hybrid DFT (HSE06) gives the vacancy-Ga pair (V_{Si}–Ga_{Si}) in diamond cubic silicon (charge -1, spin 1, about C3v symmetry, nucleus: Si with 4 Si at 2.36 to 2.37 Å, 3.97 Å from the atom with the most spin, mean of 6 alike) (remark: the isotropic part lacks core polarization) a ²⁹Si A-tensor principal component of least magnitude of -9.73 MHz, a ²⁹Si hyperfine parameter A2 (principal values ordered by magnitude) of -10.0 MHz and a ²⁹Si HF tensor principal value Aii (largest in magnitude) of -16.0 MHz.